Simulation summary

r2SCAN on HSE06 geometries run on Si, Zn_Si-Oᵢ associate, charge -1, spin 1/2, about Cs symmetry, nucleus: Si with 4 Si at 2.36 to 2.37 Å, 5.56 Å from the atom with the most spin (remark: the isotropic part lacks core polarization) finished: A_iso(²⁹Si) = -41.1 MHz, b(²⁹Si) (A∥ = a + 2b) = -5.66 MHz